{"formula": "Rb2NbO3", "sg": "C2/m", "xc": "r²SCAN", "net moment [μB per atom]": 0.00}
{"formula": "Nb8O9N7", "sg": "Pmm2", "xc": "r²SCAN", "bulk modulus [GPa]": 192}
{"formula": "SnTiSr2N4", "sg": "I-4", "xc": "r²SCAN", "density [g/cm³]": 5.03, "energy above competing phases [meV/atom]": 81, "cohesive energy [eV/atom]": 4.80}
{"formula": "Ti2CsO4F", "sg": "Pna21", "xc": "HSE06", "calculated least direct gap [eV]": 4.54, "calculated band gap with spin-orbit coupling [eV]": 4.54, "density [g/cm³]": 3.91, "energy above competing phases [meV/atom]": 49}